β-silicon nitride, defect pair of a substitutional hafnium impurity at the silicon site and a nitrogen vacancy, 3-coordinate N site, mean N–Si bond length 1.74 Å, spin-only moments 0 μB (charge -1) and 1 μB (charge -2), charge -1 in a higher-lying local minimum by DD-r2SCAN + one-dimensional multiphonon theory with HSE06 coupling (remark: depends on where the coupling is taken; such values missed their lab check badly, and real capture can be far faster) => direct multiphonon capture cross-section at 300 K (electron capture at charge -1) 6.1e-21 cm²
4H-silicon carbide, defect pair of a substitutional sulfur impurity at the carbon site and a carbon vacancy, at the h site of C and the k site of C, spin moment 1 μB in charge state +3 and 0 μB in charge state +2 by r2SCAN + one-dimensional multiphonon theory with HSE06 coupling (remark: the pair isn't bound at some charges; from an extrapolated curve; other routes probably dominate; such values missed their lab check badly, and real capture can be far faster) => direct multiphonon capture cross-section at 300 K (electron capture at charge +3) 1.1e-24 cm²